According to BEEF-vdW, NbNS in No. 71 has a formation energy from the elements of -0.6 eV per atom.